We ran r2SCAN with semicore states on an O atom (bonded to 1 In, 1 Ga and 1 Zn at 1.88 to 2.01 Å) in low-density a-InGaZnO4 (ρ = 5.24 g/cm³) (sample 3, generated by quenching, no defect introduced) (remark: such values missed their lab check; a learned potential made the glass) and found that its C_Q (e²qQ/h) of ¹⁷O is 5.78 MHz.